Task: estimate the r2SCAN+rVV10 result for bis(N,N'-diisopropylacetamidinato)manganese adsorbed on clean Cu(111) (1.48 nm² periodic slab model) (remark: crowded by its periodic images; the adsorbed molecule has a nearly broken bond).
Answer: molecular adsorption energy, E(surface + molecule) − E(surface) − E(molecule) -2.41 eV

Task: estimate the transition-state theory on optB88-vdW//r2SCAN+rVV10 result for the reaction Ru(tmm)(CO)3 → Ru(tmm)(CO)2* + CO (Ru(tmm)(CO)3 = tricarbonyl(trimethylenemethane)ruthenium) at a full inhibitor layer of 3-hexyne (bound by hexyne + H* → C6H11*; 3.1 per nm²), less one molecule per cell, on TiN(111) with θ(O) = 1 at the next N sites and θ(H) = 1/3 on top of the O (surface cell area 1.62 nm², p = 10 Pa) (remark: not checked against measurements; a spectator ligand has slipped on or left its metal; from a constrained structure, not a true saddle; the true top may be higher; with estimated vibrations).
Answer: log10 of the site-normalised net rate (s⁻¹) at 150 °C, parallel reactions not considered -28.7, log10 of the site-normalised net rate (s⁻¹) at 250 °C, parallel reactions not considered -23.2 and log10 of the site-normalised net rate (s⁻¹) at 350 °C, parallel reactions not considered -19.5

Task: estimate the transition-state theory on optB88-vdW//r2SCAN+rVV10 result for the reaction Ru(acac)3 → Ru(acac)2* + acac* (Ru(acac)3 = tris(acetylacetonato)ruthenium) at a full inhibitor layer of (dimethylamino)trimethylsilane (bound by SiMe3(NMe2) → SiC5H14N* + ½ H2; 1.9 per nm²) on bare Ru(0001) (1.57 nm² cell, gas at 10 Pa) (remark: not checked against measurements; from a constrained structure, not a true saddle; the inhibitors move aside, over an unknown barrier; with estimated vibrations).
Answer: decadic logarithm of the rate coefficient in s⁻¹ for reaction out of the adsorbed state at 250 °C -28.0

Q: What does r2SCAN+rVV10 give for methoxo(methyl)bis(methylcyclopentadienyl)hafnium adsorbed on clean Pt(111) (1.07 nm² periodic slab model) (remark: its electronic state is in doubt)?
A: The minimum interatomic distance between C of the adsorbed molecule and Pt of the substrate surface is 2.05 angstrom, the maximum Hf-C bond elongation upon adsorption is 10 % and the net Bader charge on the adsorbed molecule is 0.49 e.

Q: What does r2SCAN+rVV10 give for the reaction O-H* + MoOCl4 → O-MoOCl3* + HCl on amino-functionalized HfO2(001) (monoclinic phase, μ-NH2 coverage 3.8/nm², μ-OH coverage 3.8/nm²) (1.06 nm² periodic slab model) (remark: not checked against measurements; the slab has a lower form)?
A: The energy of the separated products relative to the separated reactants is -0.33 eV.

Task: estimate the transition-state theory on r2SCAN+rVV10 result for H2 adsorbed on amorphous SiO2 carrying chemisorbed O-Co(C5H5)* (from CoCp2 + O-H*, CpH eliminated), 4.1 OH per nm² (1.45 nm² periodic slab model) (remark: not checked against measurements; one patch of a glass that a learned potential made; the precursor's own reaction is doubtful; the slab has a lower form).
Answer: molecular desorption activation energy from the local Arrhenius slope at 250 °C 0.40 eV, log₁₀ of the Arrhenius prefactor for desorption of the intact molecule, in s⁻¹, at 250 °C 15.7, log10(k_des/s⁻¹) for molecular desorption at 150 °C 11.0, log10(k_des/s⁻¹) for molecular desorption at 250 °C 11.9, log10(k_des/s⁻¹) for molecular desorption at 350 °C 12.5 and log10(k_des/s⁻¹) for molecular desorption at 450 °C 13.0

Task: estimate the r2SCAN+rVV10 result for (cyclopentadienyl)tris(dimethylamido)hafnium adsorbed on a full inhibitor layer of 1-octanethiol (bound by OctSH → C8H17S* + ½ H2; 6.1 per nm²) on clean W(110) (1.48 nm² periodic slab model) (remark: not checked against measurements).
Answer: molecular adsorption energy, E(surface + molecule) − E(surface) − E(molecule) -0.50 eV

Task: estimate the transition-state theory on HSE06-D3(BJ)//r2SCAN+rVV10 result for tetrakis(dimethylamido)hafnium adsorbed on a full inhibitor layer of (dimethylamino)trimethylsilane (bound by SiMe3(NMe2) + H* → SiC3H9* + C2H7N; 2.3 per nm²) on rutile SnO2(110) with 4.7 nm⁻² terminal OH and 4.7 nm⁻² bridging OH (surface cell area 1.29 nm², p = 10 Pa) (remark: not checked against measurements; sensitive to the slab's thickness; with estimated vibrations).
Answer: log10 of the fractional coverage of physisorbed or chemisorbed intact molecules in equilibrium with the gas at 250 °C, not counting reactions -10.1

Task: estimate the transition-state theory on HSE06-D3(BJ)//r2SCAN+rVV10 result for the reaction C4H11O3Si* + H2 → Si(nBu)(OH)3 + H* at a full inhibitor layer of butyltrihydroxysilane (bound by Si(nBu)(OH)3 + NH2* → SiC4H11O3* + NH3; 3.4 per nm²) on a-Si3N4 surface bearing 4.3 NH2 groups and 4.3 NH groups per nm² (surface cell area 1.16 nm², p = 10 Pa) (remark: r2SCAN+rVV10 missed its lab check on layers' densities and losses; its edge-sharing tetrahedra may be unusually reactive; one patch of a glass that a learned potential made; the slab has a lower form).
Answer: Arrhenius activation energy of the reaction from the adsorbed state at 250 °C 2.84 eV, decadic logarithm of the rate coefficient in s⁻¹ for reaction out of the adsorbed state at 250 °C -16.6, log10 of the backward rate constant (s⁻¹) at 250 °C -1.6, E_A (Arrhenius) for volatile product desorption at 250 °C 1.13 eV, log10 of the desorption rate constant of the gaseous product in s⁻¹ at 250 °C 9.5 and log10 of the probability of reaction per gas-surface collision at 250 °C -30.4